First-principles data

## Os₄FeGa₅ (P4/mmm)
r2SCAN meta-GGA results
remark: doubtful: the result may have an error that comes from the set-up or the analysis
mean distance from the Os site to its first shell of neighbours: 2.721 Å